First-principles data

Task: estimate the r2SCAN result for an O atom (bonded to 2 In and 2 Ga at 1.86 to 2.55 Å) in a-InGaO (In:Ga = 3:1) (quenched, defect-free, sample ID 2) (remark: such values missed their lab check; a learned potential made the glass).
Answer: quadrupole coupling C_Q of ¹⁷O 4.60 MHz and field-gradient asymmetry η 0.66

Task: estimate the HSE06 on r2SCAN geometries result for an O atom (bonded to 1 In and 2 Ga at 1.84 to 2.11 Å) in a-InGaZnO₄ at a low density of 5.53 g/cm³ (quenched, defect-free, sample ID 8) (remark: such values missed their lab check; a learned potential made the glass).
Answer: quadrupole coupling C_Q of ¹⁷O 5.56 MHz

Q: What does LAK on r2SCAN geometries give for an O atom (bonded to 1 In and 3 Zn; 3.04 Å from the defect) at interstitial H (charge -1; as a hydroxyl; nearest metals Zn at 2.3 Å, In at 2.5 Å, Zn at 2.5 Å, In at 2.6 Å and Ga at 2.7 Å) in a-InGaZnO (In:Ga:Zn = 2:1:2) (remark: such values missed their lab check; a learned potential made the glass; it may ionize in a larger cell; metals trap two of the electrons, and in HSE06 such forms are almost never as stable as charge +1; includes a lasting rearrangement of the glass)?
A: The quadrupole coupling C_Q of ¹⁷O is 1.72 MHz.

Task: estimate the LAK on r2SCAN geometries result for an O atom (bonded to 1 In, 1 Ga and 1 Zn; 3.73 Å from the defect) at interstitial H (charge +1; as a hydroxyl; nearest metals Ga at 2.4 Å, Ga at 2.4 Å, Zn at 2.4 Å, Ga at 2.7 Å and Zn at 2.8 Å) in a-InGaZnO (In:Ga:Zn = 1:2:1) (remark: such values missed their lab check; a learned potential made the glass).
Answer: quadrupole coupling C_Q of ¹⁷O 5.21 MHz

Task: estimate the r2SCAN with semicore states result for an O atom (bonded to 3 In at 2.05 to 2.09 Å) in a-InGaZnO (In:Ga:Zn = 2:1:1) (quenched, defect-free, sample ID 3) (remark: such values missed their lab check; a learned potential made the glass).
Answer: quadrupole coupling C_Q of ¹⁷O 4.74 MHz

Q: What does HSE06 on r2SCAN geometries give for an O atom (bonded to 3 Ga; 2.71 Å from the defect) at interstitial H (charge -1; as a hydroxyl; nearest metals Ga at 2.4 Å, Ga at 2.4 Å, Ga at 2.8 Å, Ga at 3.2 Å and Ga at 3.4 Å) in Ga₂O₃ (amorphous) (remark: such values missed their lab check; a learned potential made the glass; metals trap two of the electrons, and in HSE06 such forms are almost never as stable as charge +1; includes a lasting rearrangement of the glass)?
A: The quadrupole coupling C_Q of ¹⁷O is 5.63 MHz.

Task: estimate the LAK on r2SCAN geometries result for an O atom (bonded to 3 In; 3.22 Å from the defect) at an O vacancy holding one H (charge -1; as H on metal; the missing O was bonded to 2 In and 1 Ga; nearest metals Ga at 2.0 Å, In at 2.7 Å, In at 3.0 Å, In at 3.1 Å and In at 3.4 Å) in a-InGaZnO (In:Ga:Zn = 10:1:1) (remark: such values missed their lab check; a learned potential made the glass; it may ionize in a larger cell; metals trap two of the electrons, and in HSE06 such forms are almost never as stable as charge +1; includes a lasting rearrangement of the glass).
Answer: quadrupole coupling C_Q of ¹⁷O 3.67 MHz

Q: What does HSE06 on r2SCAN geometries give for an O atom (bonded to 1 In and 2 Ga at 1.84 to 2.16 Å) in a-InGaZnO (In:Ga:Zn = 2:3:1) (quenched, defect-free, sample ID 1) (remark: such values missed their lab check; a learned potential made the glass)?
A: The quadrupole coupling C_Q of ¹⁷O is 5.00 MHz.

Task: estimate the r2SCAN result for an O atom (bonded to 3 In; 2.00 Å from the defect) at interstitial H (charge +1; as a hydroxyl; nearest metals In at 2.6 Å, Zn at 2.6 Å, In at 2.6 Å, In at 2.6 Å and In at 2.7 Å) in amorphous In-Ga-Zn oxide (In:Ga:Zn = 5:1:3) (remark: such values missed their lab check; a learned potential made the glass).
Answer: quadrupole coupling C_Q of ¹⁷O 3.69 MHz and field-gradient asymmetry η 0.89

Q: What does r2SCAN give for an O atom (bonded to 3 In and 1 Zn; 2.74 Å from the defect) at an O vacancy (charge 0; the missing O was bonded to 3 In; nearest metals In at 1.3 Å, In at 1.9 Å, In at 2.6 Å, In at 3.6 Å and Zn at 3.8 Å) in a-InGaZnO (In:Ga:Zn = 3:1:2) (remark: such values missed their lab check; a learned potential made the glass)?
A: The quadrupole coupling C_Q of ¹⁷O is -1.31 MHz and the field-gradient asymmetry η is 0.59.

Q: What does HSE06 on r2SCAN geometries give for an O atom (bonded to 2 In and 1 Zn; 2.92 Å from the defect) at an O vacancy holding one H (charge +1; as H on metal; the missing O was bonded to 3 In and 1 Ga; nearest metals Ga at 2.1 Å, In at 2.2 Å, In at 2.3 Å, In at 2.6 Å and Zn at 3.6 Å) in a-InGaZnO (In:Ga:Zn = 3:2:1) (remark: such values missed their lab check; a learned potential made the glass)?
A: The quadrupole coupling C_Q of ¹⁷O is 5.97 MHz.

Task: estimate the LAK on r2SCAN geometries result for an O atom (bonded to 1 In, 1 Ga and 1 Zn; 3.36 Å from the defect) at interstitial H (charge -1; as H on metal; nearest metals Zn at 1.8 Å, In at 1.8 Å, Ga at 2.6 Å, Zn at 2.9 Å and Zn at 3.0 Å) in a-InGaZnO (In:Ga:Zn = 1:3:2) (remark: such values missed their lab check; a learned potential made the glass; usually not the lowest form at this charge).
Answer: quadrupole coupling C_Q of ¹⁷O 5.27 MHz

Task: estimate the r2SCAN result for an O atom (bonded to 2 In and 2 Ga; to 1 In and 2 Ga without the defect; 3.51 Å from the defect) at an O vacancy holding two H (charge +2; as one H on metal and a hydroxyl; the missing O was bonded to 1 In and 2 Ga; nearest metals Ga at 1.8 Å, Ga at 1.9 Å, In at 2.4 Å, Ga at 3.4 Å and In at 3.8 Å) in a-InGaO (In:Ga = 1:1) (remark: such values missed their lab check; a learned potential made the glass).
Answer: quadrupole coupling C_Q of ¹⁷O -2.92 MHz and field-gradient asymmetry η 0.88

Task: estimate the HSE06 on r2SCAN geometries result for an O atom (bonded to 2 In and 2 Zn; 3.04 Å from the defect) at interstitial H (charge +1; as a hydroxyl; nearest metals In at 2.6 Å, In at 2.7 Å, Zn at 2.9 Å, In at 3.2 Å and In at 3.3 Å) in a-InGaZnO (In:Ga:Zn = 4:2:3) (remark: such values missed their lab check; a learned potential made the glass; the sign means little, as η is near 1).
Answer: quadrupole coupling C_Q of ¹⁷O 1.55 MHz

Q: What does LAK on r2SCAN geometries give for an O atom (bonded to 2 Ga and 1 Zn; 2.78 Å from the defect) at an O vacancy (charge +2; the missing O was bonded to 3 Ga; nearest metals Ga at 2.0 Å, Ga at 2.2 Å, Ga at 2.4 Å, Zn at 3.1 Å and Ga at 3.1 Å) in a-GaZnO (Ga:Zn = 2:1) (remark: such values missed their lab check; a learned potential made the glass)?
A: The quadrupole coupling C_Q of ¹⁷O is 3.92 MHz.

Q: What does HSE06 on r2SCAN geometries give for an O atom (bonded to 2 In and 1 Ga; to 3 In and 1 Ga without the defect; 2.72 Å from the defect) at interstitial H (charge -1; as H on metal; nearest metals In at 1.7 Å, In at 2.1 Å, In at 3.1 Å, In at 3.5 Å and Ga at 4.0 Å) in amorphous In-Ga-Zn oxide (In:Ga:Zn = 3:1:1) (remark: such values missed their lab check; a learned potential made the glass; usually not the lowest form at this charge; includes a lasting rearrangement of the glass)?
A: The quadrupole coupling C_Q of ¹⁷O is 3.31 MHz.

Task: estimate the HSE06 on r2SCAN geometries result for an O atom (bonded to 4 In; to 3 In without the defect; 3.36 Å from the defect) at an O vacancy (charge +2; the missing O was bonded to 3 In and 1 Ga; nearest metals Ga at 2.1 Å, In at 2.2 Å, In at 2.6 Å, In at 2.6 Å and Ga at 3.3 Å) in a-InGaO (In:Ga = 2:1) (remark: such values missed their lab check; a learned potential made the glass).
Answer: quadrupole coupling C_Q of ¹⁷O -1.78 MHz

Task: estimate the r2SCAN with semicore states result for an O atom (bonded to 1 In, 1 Ga and 1 Zn at 1.81 to 2.08 Å) in a-InGaZnO (In:Ga:Zn = 4:1:1) (quenched, defect-free, sample ID 2) (remark: such values missed their lab check; a learned potential made the glass).
Answer: quadrupole coupling C_Q of ¹⁷O 5.04 MHz

Q: What does HSE06 on r2SCAN geometries give for an O atom (bonded to 2 Ga; to 3 Ga without the defect; 2.11 Å from the defect) at an O vacancy holding one H (charge +1; as H on metal; the missing O was bonded to 3 Ga; nearest metals Ga at 2.0 Å, Ga at 2.2 Å, Ga at 2.7 Å, Ga at 3.0 Å and Ga at 3.3 Å) in a-InGaO (In:Ga = 1:5) (remark: such values missed their lab check; a learned potential made the glass; includes a lasting rearrangement of the glass; the sign means little, as η is near 1)?
A: The quadrupole coupling C_Q of ¹⁷O is 4.70 MHz.

Task: estimate the LAK on r2SCAN geometries result for an O atom (bonded to 4 In at 2.06 to 2.34 Å) in In₂O₃ (amorphous) (quenched, defect-free, sample ID 3) (remark: such values missed their lab check; a learned potential made the glass).
Answer: quadrupole coupling C_Q of ¹⁷O 2.64 MHz

Task: estimate the LAK on r2SCAN geometries result for an O atom (bonded to 3 Ga at 1.83 to 1.97 Å) in a-GaZnO (Ga:Zn = 5:1) (quenched, defect-free, sample ID 2) (remark: such values missed their lab check; a learned potential made the glass).
Answer: quadrupole coupling C_Q of ¹⁷O 4.65 MHz

Task: estimate the LAK on r2SCAN geometries result for an O atom (bonded to 1 In and 2 Ga; 3.02 Å from the defect) at an O vacancy holding one H (charge +1; as H on metal; the missing O was bonded to 1 Ga and 2 Zn; nearest metals Zn at 1.9 Å, Ga at 1.9 Å, Zn at 2.3 Å, Zn at 3.5 Å and In at 3.6 Å) in amorphous In-Ga-Zn oxide (In:Ga:Zn = 1:1:4) (remark: such values missed their lab check; a learned potential made the glass).
Answer: quadrupole coupling C_Q of ¹⁷O 4.82 MHz

Q: What does HSE06 on r2SCAN geometries give for an O atom (bonded to 2 Ga and 2 Zn; 3.02 Å from the defect) at interstitial H (charge +1; as a hydroxyl; nearest metals Zn at 2.3 Å, Zn at 2.4 Å, Ga at 2.5 Å, Zn at 2.5 Å and Zn at 2.6 Å) in a-GaZnO (Ga:Zn = 1:2) (remark: such values missed their lab check; a learned potential made the glass)?
A: The quadrupole coupling C_Q of ¹⁷O is -2.73 MHz.

Task: estimate the r2SCAN result for an O atom (bonded to 2 In and 2 Ga; 3.08 Å from the defect) at an O vacancy holding one H (charge +1; as H on metal; the missing O was bonded to 2 In and 1 Ga; nearest metals Ga at 1.9 Å, In at 2.2 Å, In at 2.4 Å, Ga at 3.0 Å and Ga at 3.4 Å) in a-InGaO (In:Ga = 1:2) (remark: such values missed their lab check; a learned potential made the glass).
Answer: quadrupole coupling C_Q of ¹⁷O -2.21 MHz and field-gradient asymmetry η 0.14

Q: What does r2SCAN with semicore states give for an O atom (bonded to 4 Zn at 1.90 to 2.06 Å) in a-GaZnO (Ga:Zn = 1:5) (quenched, defect-free, sample ID 1) (remark: such values missed their lab check; a learned potential made the glass; the sign means little, as η is near 1)?
A: The quadrupole coupling C_Q of ¹⁷O is 0.50 MHz.